formula	space group	case	theory	remark	result
AgCa2GaN	P21/m	(001) facet, 22.1 Å thin film	vdW-DF-C09	-	density of states within about 0.2 eV of the Fermi energy 0.322 states/eV per atom
PbPdYb	P-62m	(10-10) facet, 6.8 Å thin film	BEEF-vdW	doubtful	density of states within about 0.2 eV of the Fermi energy 0.667 states/eV per atom
HfNb2Si2Zr	I4mm	(100) facet, 5.7 Å thin film	PBEsol	-	density of states within about 0.2 eV of the Fermi energy 1.050 states/eV per atom
AlLa2Mg	P4/mmm	(110) facet, 8.0 Å thin film	r2SCAN	doubtful: the cells may differ in a second way, such as a distortion that only some of them made, so their differences needn't come from the stated change	density of states within about 0.2 eV of the Fermi energy 0.905 states/eV per atom
ClSc	R-3m	two-dimensional crystal, N = 3 layers	rev-vdW-DF2	-	density of states within about 0.2 eV of the Fermi energy 1.805 states/eV per atom
Mo4Si3V	I4/mcm	(101) facet, 10.7 Å thin film	LDA	-	density of states within about 0.2 eV of the Fermi energy 0.841 states/eV per atom
MnSi2	-	(001)-cut slab, with a thickness of about 15 Å	WC	-	density of states within about 0.2 eV of the Fermi energy 0.541 states/eV per atom; near-EF spin polarization 61.22 %; largest local spin magnetic moment μ_spin 1.037 μB
CuZnBi	Cmcm	sheet, 2 layers	HSE06+D3(BJ)	-	density of states within about 0.2 eV of the Fermi energy 0.211 states/eV per atom
FeScZr2	Pnma	(110) facet, 7.7 Å thin film	r2SCAN	-	density of states within about 0.2 eV of the Fermi energy 1.041 states/eV per atom
anticotunnite Mg2Si	-	(001) facet, 16.0 Å thin film	r2SCAN	-	density of states within about 0.2 eV of the Fermi energy 0.140 states/eV per atom
MoSiZr	Pnma	(100) facet, 13.9 Å thin film	PBEsol	-	density of states within about 0.2 eV of the Fermi energy 0.599 states/eV per atom
Co3Ni2O8	C2/m	(100) surface, 13.3 Å film	PBEsol	-	density of states within about 0.2 eV of the Fermi energy 0.586 states/eV per atom; near-EF spin polarization 37.86 %; largest local spin magnetic moment μ_spin 1.078 μB